KAgMgCl6 [C2]; r2SCAN+rVV10 shifted to the HSE06 gap; refractive index at 589 nm (along b) 0.49; refractive index at 589 nm (at 40° from c) 0.79; refractive index at 589 nm (at 34° from a) 1.57
Ga2ZnLa [Cmcm]; DFT-r2SCAN; colour CIELAB (L*) 83; colour CIELAB (a*) -2; colour CIELAB (b*) 3; colour CIELAB (C*) 4
YPr2K3S6 [C2/m]; r2SCAN+rVV10; mean Bader basin volume (K) 21.0 Å³; mean Bader basin volume (Pr) 19.9 Å³; mean Bader basin volume (Y) 14.8 Å³; mean Bader basin volume (S) 34.7 Å³
Ba2BiTaS6 [C2/m]; r2SCAN+rVV10; mean Bader basin volume (Ba) 27.3 Å³; mean Bader basin volume (Bi) 20.4 Å³; mean Bader basin volume (Ta) 11.9 Å³; mean Bader basin volume (S) 28.7 Å³
C8H12CdN6O4S2 [P21/c]; r2SCAN+rVV10; distance to the next valence band 0.00 eV
Tl2RuF6 [C2/m]; DFT-r2SCAN; volume 16 Å³/atom
MgAl2Te2Se2 [C2]; r2SCAN+rVV10; distance to the next valence band 0.23 eV
ZnPt2Ta [P4/mmm]; DFT-r2SCAN; colour CIELAB (L*) 80; colour CIELAB (a*) 0.00; colour CIELAB (b*) 2; colour CIELAB (C*) 2
BiGaInAg [F-43m]; DFT-r2SCAN; band centre from the Fermi level (filled shells, Bi 6p) -3.28 eV
Ga16Rh7Ti6 [Fm-3m]; DFT-r2SCAN; colour CIELAB (L*) 80; colour CIELAB (a*) -1; colour CIELAB (b*) 11; colour CIELAB (C*) 11
CrV3Hf2 [R-3m]; DFT-r2SCAN; mean interband ε2 from 800 to 2500 nm 36
C16H16HgN2O8S2 [P-1]; DFT-HSE06; computed band gap 3.7 eV
Rb2KBiF6 [Fm-3m]; r2SCAN shifted to the HSE06 gap + spin-orbit coupling; refractive index at long wavelengths 1.51; electronic permittivity 2.29; refractive index at 589 nm 1.53; Abbe number 38; onset of direct absorption at 1 per μm 5.39 eV; computed onset above band gap 0.01 eV
C10H10CoN12O2 [P21/c]; r2SCAN+rVV10; field gradient Vzz (Co) -17.0 ×10²¹ V/m²; field gradient's asymmetry (Co) 0.31; quadrupole coupling size (Co) 172 MHz; highest NQR line (Co) 36.5 MHz; field gradient Vzz (O) -12.2 ×10²¹ V/m²; field gradient's asymmetry (O) 0.73
Ga2Nb2Sc [P4/mbm]; DFT-r2SCAN; nearest neighbours (Ga–Ga) 2.52 Å; nearest neighbours (Nb–Ga) 2.68 Å; nearest neighbours (Sc–Ga) 2.80 Å
UNaF6 [Fm-3m]; r2SCAN+U; sizes of spin moments (with spin-orbit coupling, U) 0.81 μB; net spin moment (with spin-orbit coupling) 0.94 μB per formula unit
La2CaAs3 [P-3m1]; r2SCAN+rVV10; states at the Fermi level 0.90 per eV per atom
La2YGaN [P4/mmm]; DFT-r2SCAN; absorption of a small sphere in water (400 to 700 nm) 20 μm²/μm³; absorption of a small sphere in water (700 to 1350 nm) 4.0 μm²/μm³
Y3Te4 [C2/m]; r2SCAN+rVV10; reflectance (450 nm) 33 %; reflectance (550 nm) 29 %; reflectance (633 nm) 22 %; reflectance (650 nm) 21 %
AuLaSi [P-6m2]; DFT-r2SCAN; states at the Fermi level per eV per atom of its element (La 5d) 1.14; states at the Fermi level per eV per atom of its element (La 4f) 0.077; states at the Fermi level per eV per atom of its element (Au 5d) 0.077; states at the Fermi level per eV per atom of its element (Si 3p) 0.42
La4SiTe3 [P2/c]; r2SCAN+rVV10; mean Bader basin volume (La) 24.6 Å³; mean Bader basin volume (Si) 37.6 Å³; mean Bader basin volume (Te) 43.0 Å³
DyScSb [P4/nmm]; r2SCAN+rVV10; electrons per atom (filled shells, Dy 5d) 2.3; band centre from the Fermi level (filled shells, Dy 5d) -1.97 eV; electrons per atom (filled shells, Sc 3d) 1.9; band centre from the Fermi level (filled shells, Sc 3d) -1.28 eV; electrons per atom (filled shells, Sb 5s) 1.5; band centre from the Fermi level (filled shells, Sb 5s) -9.97 eV
BaSc2Ni9 [R-3m]; DFT-r2SCAN; nearest neighbours (Ni–Ni) 2.38 Å; nearest neighbours (Sc–Ni) 2.80 Å; nearest neighbours (Ba–Ni) 2.85 Å
Zr3FeAl3Ge2 [P-62m]; DFT-r2SCAN; field gradient Vzz (Zr) -2.73 ×10²¹ V/m²; field gradient's asymmetry (Zr) 0.08; quadrupole coupling size (Zr) 11.6 MHz; highest NQR line (Zr) 3.48 MHz; field gradient Vzz (Fe) -1.61 ×10²¹ V/m²; field gradient's asymmetry (Fe) 0.39